Calculated properties

v2-sregTM predicts that trigonal intermetallic Ni₃Ir₂Co₅ (space group P3m1) has an average DOS within approximately ±0.2 eV of the Fermi level of 1.087 states/eV per atom, a spin polarisation of the electronic states near the Fermi level of -36.44 % and a maximum spin magnetic moment on a single atom of 1.796 μ_B. GGA-PBEsol predicts that monoclinic intermetallic Pd₄Cd₅ (space group C2/m) has an average DOS within approximately ±0.2 eV of the Fermi level of 0.312 states/eV per atom.